HfTiSi2 (P2_1/m, no. 11), (010)-oriented surface, thickness t = 3.7 Å by GGA-PBE → surface formation energy 1.9 J/m²
Si5C3Ge2 (P3m1, no. 156), neutral Si_C defect (site 2 of 3), 30-atom simulation cell, with respect to the elemental phases by AM05 (remark: doubtful: it includes the strain energy of another functional's geometry) → formation energy 0.8 eV
SnGeSe2 (Pmc21) by rVV10 → average volume per atom 27 Å³ per atom
Ti3Nb2N5 (C2/m, no. 12), C_N defect (site 3 of 3), 1 out of 15 by r²SCAN → density of states N(E) averaged over approximately E_F ± 0.4 eV 0.400 states/eV per atom